Calculated properties

## single Cu adatom at an Co-substituted close-packed step of Cu(100), with every second edge atom replaced by Co
RPBE results
remark: the added element's arrangement is assumed
energy at the lower step edge relative to the terrace: -0.359 eV

## a single Ir adatom at an A step (with a square microfacet) of Rh(111)
RPBE results
remark: the adatom is metastable, as it's lower once it enters or rearranges the surface
energy at the lower step edge relative to the terrace: -1.224 eV